DFT results

a-InGaZnO4 (cooling rate 3 K/ps), O atom (bonded to 2 In and 1 Ga; 4.00 Å from the defect) at interstitial H (charge -1; as a hydroxyl; nearest metals Ga at 2.4 Å, Ga at 2.4 Å, Zn at 2.5 Å, In at 3.1 Å and In at 3.2 Å) / r2SCAN (remark: not checked against measurements; a learned potential made the glass; metals trap two of the electrons, and in HSE06 such forms are almost never as stable as charge +1; includes a lasting rearrangement of the glass; without the cell's charged background, about 0.2 eV higher per unit of positive charge; with the core hole its sign may differ) / ΔE_B(O 1s, initial state) with respect to the pristine-film O average: -0.41 eV / initial-state ΔBE(O 1s) vs. the same atom without the defect: -0.03 eV
a-In-Zn-O (cation ratio In:Zn = 5:1), O atom (bonded to 3 In and 1 Zn; 3.88 Å from the defect) at interstitial H (charge +1; as a hydroxyl; nearest metals In at 2.6 Å, In at 2.7 Å, In at 2.9 Å, In at 3.0 Å and In at 3.2 Å) / r2SCAN (remark: not checked against measurements; a learned potential made the glass; without the cell's charged background, about 0.2 eV higher per unit of positive charge; with the core hole its sign may differ) / ΔE_B(O 1s, initial state) with respect to the pristine-film O average: 0.16 eV / initial-state ΔBE(O 1s) vs. the same atom without the defect: 0.12 eV
a-In-Ga-O (cation ratio In:Ga = 1:1), O atom (bonded to 2 In and 1 Ga; 2.89 Å from the defect) at an O vacancy holding one H (charge +1; as H on metal; the missing O was bonded to 2 In and 1 Ga; nearest metals Ga at 1.7 Å, In at 2.1 Å, In at 2.8 Å, Ga at 3.1 Å and Ga at 3.2 Å) / r2SCAN (remark: not checked against measurements; a learned potential made the glass; without the cell's charged background, about 0.2 eV higher per unit of positive charge; with the core hole its sign may differ) / ΔE_B(O 1s, initial state) with respect to the pristine-film O average: -0.08 eV / initial-state ΔBE(O 1s) vs. the same atom without the defect: 0.16 eV
amorphous In-Ga-Zn oxide (In:Ga:Zn = 5:1:3), O atom (bonded to 4 In; 3.14 Å from the defect) at an O vacancy (charge 0; the missing O was bonded to 3 In and 1 Zn; nearest metals In at 1.7 Å, In at 1.9 Å, Zn at 2.2 Å, In at 2.7 Å and In at 3.5 Å) / r2SCAN (remark: not checked against measurements; a learned potential made the glass; with the core hole its sign may differ) / ΔE_B(O 1s, initial state) with respect to the pristine-film O average: 0.22 eV / initial-state ΔBE(O 1s) vs. the same atom without the defect: -0.03 eV
amorphous indium gallium zinc oxide with an atomic ratio of In:Ga:Zn = 10:1:1, O atom (bonded to 3 In; 1.69 Å from the defect) at interstitial H (charge -1; as a hydroxyl; nearest metals In at 2.6 Å, In at 2.6 Å, In at 2.6 Å, In at 2.7 Å and In at 3.4 Å) / r2SCAN (remark: not checked against measurements; a learned potential made the glass; it may ionize in a larger cell; metals trap two of the electrons, and in HSE06 such forms are almost never as stable as charge +1; without the cell's charged background, about 0.2 eV higher per unit of positive charge; with the core hole its sign may differ) / ΔE_B(O 1s, initial state) with respect to the pristine-film O average: -0.09 eV / initial-state ΔBE(O 1s) vs. the same atom without the defect: 0.02 eV
a-In-Ga-O (cation ratio In:Ga = 1:2), O atom (bonded to 2 In and 2 Ga; to 1 In and 2 Ga without the defect; 3.10 Å from the defect) at an O vacancy holding one H (charge +1; as H on metal; the missing O was bonded to 2 In and 1 Ga; nearest metals Ga at 1.9 Å, In at 2.2 Å, In at 2.4 Å, Ga at 3.0 Å and Ga at 3.4 Å) / r2SCAN (remark: not checked against measurements; a learned potential made the glass; without the cell's charged background, about 0.2 eV higher per unit of positive charge; with the core hole its sign may differ) / ΔE_B(O 1s, initial state) with respect to the pristine-film O average: 0.01 eV / initial-state ΔBE(O 1s) vs. the same atom without the defect: 0.39 eV
amorphous In-Ga-Zn oxide (In:Ga:Zn = 1:1:2), O atom (bonded to 2 In and 2 Zn; 2.30 Å from the defect) at an O vacancy (charge +2; the missing O was bonded to 1 In and 3 Zn; nearest metals Zn at 2.0 Å, Zn at 2.0 Å, Zn at 2.3 Å, In at 2.4 Å and In at 3.3 Å) / r2SCAN (remark: not checked against measurements; a learned potential made the glass; includes a lasting rearrangement of the glass; without the cell's charged background, about 0.2 eV higher per unit of positive charge; with the core hole its sign may differ) / ΔE_B(O 1s, initial state) with respect to the pristine-film O average: 0.07 eV / initial-state ΔBE(O 1s) vs. the same atom without the defect: 0.61 eV
amorphous In-Ga-Zn oxide (In:Ga:Zn = 1:2:1), O atom (bonded to 2 Ga and 2 Zn; 3.03 Å from the defect) at an O vacancy (charge 0; the missing O was bonded to 3 Ga; nearest metals Ga at 1.6 Å, Ga at 1.6 Å, Ga at 2.4 Å, Ga at 3.2 Å and Zn at 3.4 Å) / r2SCAN (remark: not checked against measurements; a learned potential made the glass; with the core hole its sign may differ) / ΔE_B(O 1s, initial state) with respect to the pristine-film O average: 0.26 eV / initial-state ΔBE(O 1s) vs. the same atom without the defect: 0.01 eV